Computed values

Q: What does r2SCAN on r2SCAN+rVV10 geometries give for a polar o-phase (Pca21) HfO2 (101) film with 8 layers of metal ions and vacuum on both sides (polar axis c, with 1 × (3 O replaced by 2 N) on each face per 36 Å² cell, faces named by its polarization as cut) (remark: not checked against measurements)?
A: The energy of the crystal that it was cut from relative to the bulk monoclinic (P21/c) phase is 61.7 meV per cation.